An ordered alloy with Ga substituting for 1 of 16 Ge atoms in Ge in Fd3̄m (cell formula Ge₁₅Ga, SG F4̄3m, charge 0) was studied in r2SCAN meta-GGA (remark: good to about 1 Å³), where its volume change per Ga atom relative to the pure host equals 0.2 Å3.